First-principles data

At the HSE06 hybrid DFT level, the (110) surface of Ba3Mg4La (P4/mmm) (11.7 Å film) (remark: doubtful: it includes the strain energy of another functional's geometry) shows a surface energy of 0.50 J/m².

According to HSE12, the (010) surface of PtSeTe (P21/m) (9.8 Å film) (remark: doubtful: it includes the strain energy of another functional's geometry) has a surface energy of 0.93 J/m².

According to HSE06 hybrid DFT, the (100) surface of SrPd4Si4 (I4/m) (8.3 Å film) (remark: doubtful: it includes the strain energy of another functional's geometry) has a surface energy of 1.32 J/m².

At the HSE06 hybrid DFT level, the (11-20) surface of hexagonal hafnium nitride (HfN) (No. 194) (4.7 Å slab) (remark: doubtful: it includes the strain energy of another functional's geometry) shows a surface energy of 2.63 J/m².

According to DFT (PBEsol), the (110) surface of tetragonal Mg3La4Sc (No. 123) (5.5 Å slab) has a surface energy of 0.90 J/m².

At the r2SCAN meta-GGA level, the (11-20) surface of rhombohedral CoCuAl3 (No. 160) (8.2 Å slab) (remark: doubtful) shows a surface energy of 1.25 J/m².

At the DFT (PBEsol) level, the (100) surface of monoclinic In5GaP6 (No. 5) (12.3 Å slab) shows a surface energy of 0.70 J/m².

At the SCAN level, the (110) surface of cubic AcOH (No. 216) (6.2 Å slab) (remark: doubtful: it includes the strain energy of another functional's geometry) shows a surface energy of 0.81 J/m².